Calculated properties

formula  space group  method  low-frequency dielectric constant
TlAuCl4  P4/mcc  r²SCAN+rVV10  9.2
ordered K$_{0.5}$Na$_{0.5}$VO$_3$  R-3  DFT-r2SCAN  19.2
LiBF$_4$  Cmcm  DFT-r2SCAN  4.8
Bi$_2$O$_2$(C$_4$O$_4$)  C2/m  r²SCAN+rVV10  32.3
Rb$_4$Ta$_3$SbO$_{12}$  Pm  DFT-r2SCAN  62.5
BaSrNF  R3m  DFT-r2SCAN  30.8
Rb4WRe2O12  C2  DFT-r2SCAN  5.1
BiGaO$_3$  R3c  DFT-r2SCAN  37.9